{"compound": "tetragonal Ca₂BiF", "space_group": "No. 129", "method": "optB88-vdW", "volume [Å³ per atom]": 24.3}
{"compound": "trigonal HfZrSbAs", "space_group": "No. 164", "system": "neutral vacancy on the arsenic sublattice (V_As) (next to 6 Hf), 32-atom simulation cell", "method": "optB88-vdW", "density of states within about 0.4 eV of the Fermi level [states/eV per atom]": 0.492}
{"compound": "orthorhombic ordered GaAs₀.₃₇₅Sb₀.₆₂₅", "space_group": "No. 38", "system": "neutral vacancy on the gallium sublattice (V_Ga) (site 2 of 6), 32-atom simulation cell", "method": "HSE06", "calculated widest gap near the Fermi level [eV]": 0.445, "calculated gap between filled and empty levels [eV]": 0.000}
{"compound": "SrAg6As2", "space_group": "P4/mmm", "method": "optB86b-vdW", "density of states within about 0.4 eV of the Fermi level [states/eV per atom]": 0.320}
{"compound": "monoclinic ordered OsSi₀.₅Ge₀.₅", "space_group": "No. 4", "method": "HSE06", "remark": "doubtful", "mean electron mass [electron masses]": 1.33}
{"compound": "1T-titanium disulfide", "system": "tin at the titanium position (Sn_Ti), substitution level 1/9", "method": "B1WC", "calculated widest gap near the Fermi level [eV]": 0.686, "calculated gap between filled and empty levels [eV]": 0.686, "experimental value": "undoped TiS2 (CdI2 type, P-3m1): band gap 0.3 eV (single crystal)"}
{"compound": "trigonal CsNO₂ (cesium nitrite)", "space_group": "No. 152", "system": "radium at the cesium position (Ra_Cs), substitution level 1/9", "method": "r²SCAN", "net spin moment of the cell [μB]": 1, "largest spin moment on one atom [μB]": 0.124}
{"compound": "orthorhombic ScZnCrO₄", "space_group": "No. 74", "system": "neutral scandium on the zinc site (Sc_Zn), 28-atom simulation cell, with respect to the elemental phases", "method": "HSE06", "remark": "doubtful: it includes the strain energy of another functional's geometry", "defect formation energy [eV]": -2.38}
{"compound": "hexagonal Sc₄InSnC₂", "space_group": "No. 187", "system": "(11-20) slab, 6.6 Å thick layer", "method": "r2SCAN+SOC", "remark": "doubtful", "density of states within about 0.2 eV of the Fermi level [states/eV per atom]": 0.281}
{"compound": "orthorhombic MgZn₂O₃", "space_group": "No. 31", "system": "neutral vacancy on the magnesium sublattice (V_Mg), 48-atom simulation cell", "method": "mBEEF", "net spin moment of the cell [μB]": 2.001, "largest spin moment on one atom [μB]": 0.278}
{"compound": "GeTe (germanium telluride)", "system": "bromine at the tellurium position (Br_Te) (2-fold site) in a sheet, substitution level 1/16", "method": "LDA", "calculated widest gap near the Fermi level [eV]": 0.281, "calculated gap between filled and empty levels [eV]": 0.000}
{"compound": "Hf4CuZn3", "space_group": "P4/mmm", "method": "vdW-DF3-opt1", "density of states within about 0.4 eV of the Fermi level [states/eV per atom]": 0.745}
{"compound": "orthorhombic MoCo₅Pt₆", "space_group": "No. 71", "method": "EAM (force field)", "lowest optical phonon at the zone centre (negative if imaginary) [cm⁻¹]": 63.97}
{"compound": "tetragonal NaMgSb", "space_group": "No. 129", "system": "silver at the magnesium position (Ag_Mg), substitution level 1/16", "method": "r²SCAN", "substitution energy [eV]": 1.36}
{"compound": "triclinic RhAgP₂O₈", "space_group": "No. 2", "system": "neutral interstitial phosphorus (Pᵢ), 36-atom simulation cell", "method": "r²SCAN", "largest shift of a host atom [Å]": 1.024}
{"compound": "Fe₃Ir", "system": "(100) film, ~8 Å thick ({0001} of the parent hexagonal lattice)", "method": "r²SCAN", "remark": "doubtful", "work function [eV]": 4.98}